Calculated properties

| Crystal | Space group | Functional | Remark | Mixing energy relative to Ge2Bi2Te5 and Ge2Sb2Te5 in the Cm structure [meV per atom] |
|---|---|---|---|---|
| monoclinic Ge2BiSbTe5 | No. 8 | PBE+SOC | doubtful: it includes the strain energy of another functional's geometry | 1.017 |